Simulation summary

crystal & symmetry & case & method & result \\
\hline
cubic ScZrIrAg & F-43m & neutral missing zirconium atom, 32-atom cell & optB88-vdW & DOS within ~0.4 eV of E$_{F}$ 0.782 states/eV per atom \\
monoclinic TiCuAl$_{2}$ & Cm & tantalum substituting for titanium, 1 in 9 & HSE06 & DOS within ~0.4 eV of E$_{F}$ 0.478 states/eV per atom \\
B2 CoSi & - & gallium substituting for silicon, 1 in 16 & LDA & DOS within ~0.4 eV of E$_{F}$ 0.788 states/eV per atom; spin polarisation near the Fermi level -14.09 %; net spin magnetic moment per cell 5.019 μ_B; maximum spin magnetic moment on a single atom 0.363 μ_B \\
orthorhombic Mn$_{6}$B$_{2}$Si & Immm & - & LDA & DOS within ~0.4 eV of E$_{F}$ 1.099 states/eV per atom \\
orthorhombic TaNbMo$_{2}$Co$_{10}$Al$_{2}$ & Imm2 & - & AM05 & DOS within ~0.4 eV of E$_{F}$ 0.884 states/eV per atom \\
orthorhombic YFe$_{2}$AsP & Fmm2 & - & r²SCAN & DOS within ~0.4 eV of E$_{F}$ 0.450 states/eV per atom \\
orthorhombic ZrNbTa$_{2}$SiGe & Imm2 & - & r²SCAN & DOS within ~0.4 eV of E$_{F}$ 0.407 states/eV per atom; excess enthalpy over a mechanical mixture of P4mm ZrNbTa$_{2}$Ge$_{2}$ and P4mm ZrNbTa$_{2}$Si$_{2}$ 0.636 meV/atom \\
cubic V$_{6}$IrAu & Pm-3 & - & r²SCAN+SOC & DOS within ~0.4 eV of E$_{F}$ 1.008 states/eV per atom \\